{"formula": "melt-quenched amorphous InGaZnO4 (quench rate 3 K/ps)", "case": "O atom (bonded to 2 In and 1 Zn; 3.02 Å from the defect) at interstitial H (charge +1; as a hydroxyl; nearest metals Ga at 2.5 Å, Ga at 2.6 Å, In at 2.6 Å, In at 2.7 Å and In at 2.7 Å)", "xc": "HSE06 on r2SCAN geometries", "remark": "such values missed their lab check; a learned potential made the glass", "¹⁷O C_Q [MHz]": 4.63}